First-principles data

| Formula | Case | Method | Remark | Result |
|---|---|---|---|---|
| bare monoclinic HfO2(-111) | ordered monolayer of the thiol C6HF5S (R-SH → RS* + H*, R = pentafluorophenyl, H* on a surface anion), 3.44 molecules per nm², 3 per cell | BEEF-vdW on rev-vdW-DF2 geometries | this kind of calculation missed its lab check; such changes were mostly too negative | ΔΦ (vacuum level shift, no band bending) 1.01 eV |
| bare Mo(110) | ordered monolayer of the phosphonic acid C12H27O3P (R-PO(OH)2 → RPO3H* + ½ H2, R = dodecyl), 3.58 molecules per nm², 1 per cell | BEEF-vdW on rev-vdW-DF2 geometries | this kind of calculation missed its lab check; such changes were mostly too negative | work function change upon coating -1.60 eV |
| pristine Cu(111) | ordered monolayer of the phosphonic acid C2H7O3P (R-PO(OH)2 → RPO3H* + ½ H2, R = ethyl), grafting density 4.55 molecules/nm², 1 per simulation cell | optB88-vdW on rev-vdW-DF2 geometries | this kind of calculation missed its lab check; such changes were mostly too negative; noisy by about 0.05 eV | work function change upon coating -1.07 eV |
| pristine W(110) | ordered monolayer of the thiol C4H10S (R-SH → RS* + ½ H2, R = butyl), grafting density 3.54 molecules/nm², 1 per simulation cell | rev-vdW-DF2 | this kind of calculation missed its lab check; such changes were mostly too negative | work function change upon coating -1.75 eV |
| surface-hydroxylated alpha-Al₂O₃(0001) with bridged OH groups at an areal density of 15.3 nm⁻² | ordered monolayer of the aminosilane C15H35NSi (O-H* + R-SiMe2(NMe2) → O-SiMe2R* + HNMe2, R = undecyl), grafting density 2.04 molecules/nm², 2 per simulation cell | r2SCAN+rVV10 on rev-vdW-DF2 geometries | this kind of calculation missed its lab check; such changes were mostly too negative | ΔΦ (vacuum level shift, no band bending) 0.31 eV |
| clean anatase TiO₂(101) surface | ordered monolayer of the thiol C12H10S (R-SH → RS* + H*, R = biphenyl-4-yl, H* on a surface anion), grafting density 3.45 molecules/nm², 2 per simulation cell | optB88-vdW on rev-vdW-DF2 geometries | this kind of calculation missed its lab check; such changes were mostly too negative; protons moved, so the layer isn't quite the equation's product | ΔΦ (vacuum level shift, no band bending) -0.92 eV |